According to GGA-PBEsol, Pb4Zr2Sb2O13 [Imm2] (-2.4% uniaxial strain along [100]) has an atomic volume of 14.3 Å^3/atom. According to MACE-MPA-0 (machine-learned potential), GePb3C3Sn [#6] (+1% (100) biaxial strain) has an atomic volume of 21.4 Å^3/atom. According to r²SCAN, NaNbN2 [#166] has an atomic volume of 11.9 Å^3/atom. At the GFN1-xTB (tight binding) level, Si3CGe2 [Imm2] (+4.5% biaxial strain in the (001) plane, other dimensions held) shows a strain energy Es of 47.50 meV/atom and a mean in-plane normal stress in the tension-positive convention of 8.148 GPa. At the AM05 level, WMoO6 [#25] (-2.4% (001) biaxial strain) (remark: doubtful: the gap is so narrow that the bands may be crossed or inverted) shows a computed energy gap of 0.06 eV. According to GGA-PBEsol, SnGe [F-43m] has an atomic volume of 28.5 Å^3/atom. At the GGA-PBE level, Au4PbSiP4 [Amm2] shows a crystallographic density Dx of 9.066 g/cm^3, an average nearest-neighbor distance of 2.383 Å, a lattice constant a of 10.99 Å, a length of lattice vector b of 3.268 Å, a lattice parameter c of 11.70 Å and a d_avg (Si site to first-shell neighbours) of 2.484 Å. According to GGA-PBE, CoRhAl2 [#123] has a magnetization M of 0.06 Bohr magnetons per atom. According to revPBE, MnAu2 [#139] has a frequency of the lowest Γ-point optical mode (negative values denote imaginary frequencies) of 100.8 cm⁻¹. At the GGA-PBE level, ZrAgZnC2 [#119] (-1.6% (001) biaxial strain) shows a frequency of the lowest Γ-point optical mode (negative values denote imaginary frequencies) of 17.39 cm⁻¹. According to GGA-PBEsol, maricite sodium manganese phosphate [#62] (under biaxial strain of -1.5% in the (100) plane, other dimensions fixed) (remark: not the ground state; doubtful) has a hole effective mass (harmonic mean over directions) of 4.846 m₀. At the PET-OMat-S (machine-learned potential) level, CdHgSeTe [#156] shows an atomic volume of 33.4 Å^3/atom. At the GGA-PBE level, TiPt2NiSi4 [#6] (+0.8% (010) biaxial strain) shows a longest center-to-vertex distance in the Ni coordination polyhedron of 2.933 Å and an out-of-plane strain ε⊥ for the (010) orientation of -1.108 %. At the GGA-PBEsol level, Sn3Ge5 [#6] (pressurized to 1 GPa) shows a density of states N(E) averaged over approximately EF ± 0.4 eV of 0.084 states/eV per atom. According to r²SCAN, Mn3FePd3Ni [Imm2] (+3% uniaxial strain along [100]) (remark: not the ground state) has a computed energy gap of 0.00 eV. According to LDA+U, LiCr2InF8 [#97] (under biaxial strain of +2.4% in the (001) plane, other dimensions fixed) has a maximum local spin moment of 3.785 μB. At the LDA level, chalcopyrite zinc germanium arsenide [#122] (uniaxial strain ∥ [001]: +1%) shows a frequency of the lowest Γ-point optical mode (negative values denote imaginary frequencies) of 68.81 cm⁻¹. At the PET-OMat-S (machine-learned potential) level, FePtNi [#156] (remark: without LO-TO splitting) shows a highest optical phonon frequency at Γ of 278 cm⁻¹. According to MACE-MPA-0 (machine-learned potential), Ba2TaRuO6 [#123] (-3% strain along [100], no Poisson relaxation) has a strain energy Es of 11.68 meV/atom and a uniaxial stress (+ tensile, − compressive) of -9.382 GPa. At the LAK level, V2W3 [C2/m] (+3.6% uniaxial strain along [001]) shows a density of states N(E) averaged over approximately EF ± 0.2 eV of 0.601 states/eV per atom. According to PBE+U, Ag3VF8 [Cmcm] has a ΔHf of -2.08 eV per atom. At the GGA-PBE level, Co4GeBi [#187] shows an atomic volume of 13.4 Å^3/atom. According to PW91, Fe5CuSe6 [R-3] (+1.5% biaxial strain in the (0001) plane) has a magnetization M of 0.92 Bohr magnetons per atom. At the r²SCAN level, GaTa [#194] (remark: doubtful) shows a density of states N(E) averaged over approximately EF ± 0.2 eV of 0.224 states/eV per atom.